First-principles data

[r²SCAN] cubic silicon (Fd-3m, #227), mode I cleavage on (110) (remark: this method missed its lab check; leaves out plastic flow and lattice trapping): Griffith K_Ic for the least tough crack-front direction = 0.76 MPa m^0.5, ideally brittle (Griffith) mode I toughness, maximised over crack front orientation = 0.80 MPa m^0.5
[r²SCAN] hexagonal aluminum nitride (P63mc, #186), mode I cleavage on (11-20), wurtzite (remark: this method missed its lab check; leaves out plastic flow and lattice trapping): Griffith K_Ic for the least tough crack-front direction = 1.34 MPa m^0.5, ideally brittle (Griffith) mode I toughness, maximised over crack front orientation = 1.36 MPa m^0.5